{"formula": "Si: silicon with 2 O and 1 Si added, structure 139d8d", "xc": "PBEsol", "ΔE vs. initial structure [eV]": -0.03}